Computed values

formula	space group	case	method	remark	result
Ta<sub>16</sub>Cu<sub>9</sub>O<sub>48</sub>	Fmmm, No. 69	-	DFT (r2SCAN)	-	ΔH<sub>f</sub> -2.54 eV per atom
Cr<sub>3</sub>Cu<sub>2</sub>F<sub>21</sub>	P-1, No. 2	-	r2SCAN+U+rVV10	-	shear modulus of elasticity 9 GPa; elastic modulus 23 GPa
1T-Sc<sub>2</sub>CCl<sub>2</sub>	-	-	r2SCAN+rVV10	-	ΔH<sub>f</sub> -1.87 eV per atom
Ti<sub>2</sub>Rb<sub>4</sub>NH<sub>2</sub>OF<sub>15</sub>	P1, No. 1	-	DFT (r2SCAN)	-	bulk modulus B<sub>0</sub> 18 GPa
MnCuSbO<sub>4</sub>	P2/m, No. 10	-	r2SCAN+U	-	volume 14.3 A^3/atom
Hf<sub>3</sub>P<sub>2</sub>S<sub>3</sub>	P2<sub>1</sub>/m, No. 11	-	a learned potential, on a structure that the potential relaxed and DFT didn't	-	MLIP-relaxed volume (no DFT relaxation) 20.25 A^3/atom; E<sub>f</sub> (MLIP energy and geometry, not DFT-relaxed) -1.485 eV per atom; energy relative to competing phases from a machine-learning potential, on a geometry optimized with the potential but not with DFT 100 meV per atom
GaNb4S8	F-43m	(100) surface	DFT (r2SCAN)	-	work function Φ 5.01 eV
V6InGa	P4/mmm	-	DFT (r2SCAN)	-	volume 14.9 A^3/atom
HfInAuF<sub>6</sub>	P-42m, No. 111	-	DFT (r2SCAN)	-	ΔH<sub>f</sub> -2.95 eV per atom
Mn<sub>2</sub>LiCsP<sub>2</sub>	P4/nmm, No. 129	-	HSE06+D3	-	volume 20.8 A^3/atom
InNbS2	P-6m2	(0001) surface	DFT (r2SCAN)	-	surface energy 0.10 J/m2
CaLa2IrO6	Pc	-	DFT (r2SCAN)	the magnetic order is undecided	net spin moment 0.10 Bohr magnetons per atom
NbV2C	Cmcm	-	DFT (r2SCAN)	-	Allen-Dynes logarithmic average frequency ω<sub>ln</sub> calculated with the r2SCAN functional 31.1 meV; electron–phonon coupling constant times mean square phonon energy in r2SCAN 318 meV²
Hg4CdTe5	P3m1	-	r2SCAN+rVV10	-	ΔH<sub>f</sub> -0.22 eV per atom
Mn<sub>2</sub>AcP<sub>2</sub>	I4/mmm, No. 139	-	DFT (r2SCAN)	-	crystallographic density D<sub>x</sub> 6.75 g/cm³; energy relative to competing phases -2 meV per atom; cohesive energy 4.38 eV per atom; density of states at the Fermi level 0.46 per eV per atom
Au2RuO6	Ccce	-	DFT (r2SCAN)	-	crystallographic density D<sub>x</sub> 7.84 g/cm³; energy relative to competing phases 174 meV per atom; cohesive energy 3.66 eV per atom
Mn4HTe2Br3	P3m1	-	a test of r2SCAN+rVV10's magnetic order (no splitting calculated)	not an altermagnet	mean altermagnetic spin-splitting energy calculated with the HSE06 hybrid functional 0.000 eV
ZrScF<sub>7</sub>	Cmcm, No. 63	-	hybrid DFT (HSE06)	-	theoretical minimum vertical gap between the valence and conduction bands 7.82 eV
Cu4I3Br	I-42m	-	the RPA on formation and cohesion (on r2SCAN's orbitals)	-	E<sub>f</sub> (RPA) -0.34 eV per atom; RPA cohesive energy 2.56 eV per atom
NiCuKF<sub>6</sub>(110) surface	F-43m, No. 216	-	r2SCAN+U	-	surface energy 0.83 J/m2
Cs12C2Te5	P-62m	-	diffusion Monte Carlo on cohesion (with LDA's fixed nodes)	-	cohesive energy E<sub>coh</sub> from diffusion quantum Monte Carlo 2.86 eV per atom
Ir<sub>3</sub>Fe<sub>2</sub>Ti	P-3m1, No. 164	-	DFT (r2SCAN)	-	net spin moment 0.44 Bohr magnetons per atom
V3CS2	R-3m	double counting: fixed, bands: pbesol, kelvin: 600	PBEsol+DMFT at 600 K with a fixed double counting, paramagnetic	-	E<sub>g</sub> (DMFT, paramagnetic) 0.0 eV; DMFT quasiparticle mass enhancement m*/m<sub>b</sub> 1.38; Sommerfeld parameter γ per f.u. in dynamical mean-field theory (DMFT) 15.9 mJ/(mol K²); maximum persistent local magnetic moment along one axis in the paramagnetic state (DMFT) 0.49 μ_B; largest equal-time local moment ⟨m_z²⟩^(1/2) from dynamical mean-field theory (DMFT) 1.94 μ_B
Nb<sub>3</sub>K<sub>2</sub>SbO<sub>11</sub>	P-1, No. 2	-	the RPA on the volume (on r2SCAN's orbitals)	-	V<sub>0</sub> (RPA) 12.43 A^3/atom
Al<sub>2</sub>Fe<sub>2</sub>Ge	I4/mmm, No. 139	-	DFT (r2SCAN)	-	net spin moment 0.00 Bohr magnetons per atom
PdLa<sub>2</sub>SiO<sub>6</sub>	P2<sub>1</sub>2<sub>1</sub>2<sub>1</sub>, No. 19	-	DFT (r2SCAN)	-	ΔH<sub>f</sub> -2.88 eV per atom
Zn<sub>2</sub>Ag<sub>2</sub>SiO<sub>5</sub>	P-1, No. 2	-	DFT (r2SCAN)	-	crystallographic density D<sub>x</sub> 5.49 g/cm³; energy relative to competing phases 25 meV per atom; cohesive energy 4.36 eV per atom
Pd9Pb	Cmmm	compare: mixture	RPBE	-	volume V from the Hammer–Hansen–Nørskov functional (RPBE) 16.58 A^3/atom; RPBE formation energy -0.094 eV per atom; maximum atomic moment m<sub>max</sub> at the RPBE level 0.14 μ_B
In<sub>3</sub>ScSe<sub>6</sub>	Pm, No. 6	-	r2SCAN+rVV10	-	ΔH<sub>f</sub> -0.98 eV per atom
Ni<sub>2</sub>SiTe<sub>4</sub>	C2/m, No. 12	-	r2SCAN+rVV10	-	volume 24.0 A^3/atom
NbCr<sub>2</sub>O<sub>6</sub>	P2/c, No. 13	-	r2SCAN+U	-	volume 11.4 A^3/atom
ZnRhYSi	Cmcm, No. 63	-	DFT (r2SCAN)	-	ΔH<sub>f</sub> -0.90 eV per atom